Calculated properties

With HSE06, we obtain for BaAu2F4 in No. 123 a theoretical energy gap of 2.24 eV.
Calculations on Sn(OH)Br in C2/m with HSE06 yield a theoretical energy gap of 2.81 eV.
Calculations on NaMgN in No. 129 with r²SCANh yield a theoretical energy gap of 2.04 eV.
With HSE06, we obtain for Li4SrN2 in I41/amd a theoretical energy gap of 1.87 eV.
With DD-RSH-CAM with spin-orbit coupling, we obtain for Hg4OF2 in No. 122 a theoretical energy gap of 2.38 eV.
Calculations on Zn2GaSbN4 in No. 7 with r²SCAN+D4 yield a theoretical energy gap of 1.16 eV.
With HSE06, we obtain for PbGePo2 in No. 160 a theoretical energy gap of 0.52 eV.
Calculations on MoNiSi in No. 74 with r2SCAN yield a theoretical energy gap of 0.00 eV.
With r2SCAN, we obtain for MoAlB MAB phase a theoretical energy gap of 0.00 eV. In experiments on it, the band gap is 0 eV (metallic, no gap).
Calculations on lanthanum(III) fluoride in No. 59 with HSE06 yield a theoretical energy gap of 8.81 eV. In experiments on LaF3 (P-3c1), the band gap is 10.0 eV (approximate).
With r²SCAN+rVV10, we obtain for CsDySe2 in No. 194 (remark: 4f levels left out) a theoretical energy gap of 2.18 eV.
Calculations on alpha-rubidium tetrafluoroaluminate in No. 127 with HSE06 yield a theoretical energy gap of 9.36 eV.
With HSE06, we obtain for cubic perovskite rubidium tantalate a theoretical energy gap of 3.47 eV.
With PBE, we obtain for Hf3AuO in Pm-3m a theoretical energy gap of 0.00 eV.
With r2SCAN, we obtain for EuZr4S5 in No. 194 a theoretical energy gap of 0.00 eV.
Calculations on Ba2Hg2O3I2 in No. 12 with LDA yield a theoretical energy gap of 1.54 eV.
Calculations on Nb2Ru3AlAs in No. 160 (spin-restricted) with r2SCAN yield a theoretical energy gap of 0.23 eV.
With r²SCANh, we obtain for Rb2AgTaS4 in No. 70 a theoretical energy gap of 3.50 eV.
Calculations on NaHF(BF4) in Cc with HSE06 yield a theoretical energy gap of 9.99 eV.
With HSE06, we obtain for rubidium fluosilicate in No. 164 a theoretical energy gap of 9.69 eV.
Calculations on Cs2KTlBr6 in Fm-3m with r²SCAN+rVV10 yield a theoretical energy gap of 1.91 eV.
Calculations on ZnPt3O6 in No. 65 with r2SCAN yield a theoretical energy gap of 0.55 eV.
Calculations on Na2S3 in Cmc21 with HSE06 yield a theoretical energy gap of 2.18 eV.
With HSE06, we obtain for RaSrHf2O6 in P42/mcm a theoretical energy gap of 5.31 eV.
Calculations on Li2HfO3 in C2/m with PBE yield a theoretical energy gap of 4.59 eV.
With r2SCAN, we obtain for half-Heusler ZrPtSn a theoretical energy gap of 1.12 eV.
With r²SCANh, we obtain for Li3TlO2 in No. 12 a theoretical energy gap of 1.56 eV.
With HSEsol, we obtain for Li4Sr3Ge2N6 in C2/m a theoretical energy gap of 3.49 eV.
With r2SCAN, we obtain for Li6BN3 in No. 176 a theoretical energy gap of 3.13 eV.
Calculations on Cu3BS3 in No. 36 with r²SCANh yield a theoretical energy gap of 2.03 eV.
With r2SCAN, we obtain for KZnMoF6 in No. 51 a theoretical energy gap of 2.64 eV.
Calculations on Cs2SnO2F2 in I4/mmm with an optimally tuned hybrid with spin-orbit coupling yield a theoretical energy gap of 3.54 eV.